Simulation summary

Crystal, Space group, Case, Method, Remark, Result
Ge3I4Br2, Fdd2, -, HSE06, -, theoretical minimum direct band gap 2.88 eV
Na2Dy2Cu4Sc2S9, #12, -, r²SCAN, -, modulus of rigidity 33 GPa; Young's modulus 84 GPa
LuMn2SiN, #63, -, r²SCAN, -, maximum local moment m_max 2.50 μ_B; Js 0.00 T; abs((N_↑ − N_↓)/(N_↑ + N_↓)) at EF 0.00 %; magnetic energy difference ΔE = E_other − EFM (lowest-energy other order) -142 meV per magnetic atom
lead zirconium titanium oxide Pb3Zr2TiO9, #156, -, r²SCAN, -, E_form -2.65 eV/atom
Cs2Mg4SiF14, C2/m, -, r²SCAN, -, modulus of rigidity 27 GPa; Young's modulus 68 GPa
potassium scandium hafnium nitride KSc3Hf2N6, #164, -, r²SCAN, -, E_form -1.90 eV/atom
Ta10Ni2Rh3, Pnnm, "(111) surface, no spin", r²SCAN, -, surface energy per unit area 2.76 J/m2
tungsten rhenium germanide W5Re2Ge2, #139, -, r²SCAN, -, E_form 0.07 eV/atom
Ba3SnSi3Se, Cc, -, HSE06, -, theoretical VBM–CBM gap 0.99 eV
lanthanum scandium gallium oxide La3Sc2Ga3O12, #230, -, r²SCAN, -, E_form -3.22 eV/atom
Ni2FeSb, P4/nmm, -, r²SCAN, the magnetic order is undecided, maximum local moment m_max 2.93 μ_B; Js 0.66 T; abs((N_↑ − N_↓)/(N_↑ + N_↓)) at EF 13 %; magnetic energy difference ΔE = E_other − EFM (lowest-energy other order) 3 meV per magnetic atom
ordered Sn0.5Ge0.5F2, #39, -, "derived from HSE06, and from the study of self-trapping (r2SCAN+rVV10, with the carrier's self-interaction removed), with any spin-orbit correction", -, theoretical Eg (incl. any SOC shift) − STH level depth 1.97 eV
Ta3Al3C, Fd-3m, (111) surface, r²SCAN, -, surface energy per unit area 2.08 J/m2
intermetallic Y3Pd2, #127, without spin polarization, r²SCAN, -, E_form -0.72 eV/atom
MgCd2ZnGe4N8, #81, -, HSE06+D3, -, theoretical E_gap with SO coupling 2.91 eV; density ρ 6.22 g cm⁻³; E_hull (compound itself excluded from the hull) 46 meV atom⁻¹
yttrium thorium nitride Y4ThN5, #12, -, r²SCAN, -, density ρ 7.16 g cm⁻³; E_hull (compound itself excluded from the hull) 7 meV atom⁻¹; cohesive energy (E_coh) 6.55 eV/atom; density of states at the Fermi energy 0.16 per eV per atom
AgCd2AlO4, I-42m, (101) surface, r²SCAN, -, IP 5.85 eV
titanium mercury aluminum nitride Ti4Hg2AlN2, #160, -, r²SCAN, -, volume 14.4 Å³ per atom
Mg2Cr8Ir4Pd9Ag, #123, (001) slab, r²SCAN, -, r2SCAN molecular adsorption energy of CO2 -0.18 eV
NiAs-type MgSe, -, -, r²SCAN, -, ionisation energy of a hydrogen-like donor 29.1 meV; orbit radius of a donor electron in the hydrogenic model 16.8 Å; static relative permittivity εr screening a point charge 14.6
CrNb4V2SiO20, #81, -, r2SCAN+rVV10, -, total magnetic moment per atom 0.00 Bohr magnetons per atom
GeAs2Se4, P42/m, -, r2SCAN+rVV10, -, density ρ 4.37 g cm⁻³; E_hull (compound itself excluded from the hull) 16 meV atom⁻¹; cohesive energy (E_coh) 3.18 eV/atom
titanium gallium nitride Ti3GaN, #63, (130) slab, r²SCAN, -, surface energy per unit area 1.99 J/m2
rhodium tin arsenide Rh2SnAs, #11, (001) slab, r2SCAN+rVV10, -, surface energy per unit area 1.64 J/m2